Simulation summary

Compound  Case  Functional  Remark  Shortest distance from the molecule's Al to an inhibitor's N [Å]  Vertical position of the precursor's Al atom relative to the topmost non-hydrogen atom of the unperturbed layer, positive above [Å]  q_Bader of the adsorbed molecule [e]
bare W(110) surface  triethylaluminium adsorbed on a full inhibitor layer of aniline (bound by aniline → C6H6N* + ½ H2; 2.0 per nm²), simulation cell cross-section 1.48 nm²  r2SCAN+rVV10  the inhibitors move aside, over an unknown barrier  2.00  1.3  -0.01